First-principles data

Within LAK, hexagonal SbNbBi$_{2}$I$_{2}$ (space group P$\bar{6}$m2, hexagonal) (remark: doubtful: it includes the strain energy of another functional's geometry) is found to have a heat of formation of 0.32 eV/atom.
Within SevenNet-l3i5 (machine-learned potential), tetragonal NbZrPb$_{2}$O$_{6}$ (space group P4mm, tetragonal) is found to have a heat of formation of -2.15 eV/atom.
Within PBEsol, hexagonal Sn$_{3}$Si (space group P$\bar{6}$m2, hexagonal) is found to have a heat of formation of 0.10 eV/atom.
Within MACE-MPA-0 (machine-learned potential), rhombohedral Sn$_{2}$CdZnO$_{6}$ (space group R3, rhombohedral) is found to have a heat of formation of -1.62 eV/atom.